compound	symmetry	case	method	remark	result	experimental value
tetragonal LaOCl	P4/nmm	(100) surface, 12.4 Å film	BLYP	-	computed band gap 4.15 eV	-
hexagonal zinc selenide (11-20) surface	-	6.1 Å thick layer	HSE06@PBE	-	electron affinity 3.46 eV	ZnSe (cubic, F-43m): electron affinity = 4.09 eV
InGaTe2	R-3m	(11-20) surface, 6.4 Å film	PBE	-	computed band gap 0.00 eV	-
niobium diselenide	-	point defect As_Se in a sheet, 3.12% As-doped	PBEsol	doubtful: the cells may differ in a second way, such as a distortion that only some of them made, so their differences needn't come from the stated change	density of states within about 0.4 eV of the Fermi level 0.680 states/eV per atom	-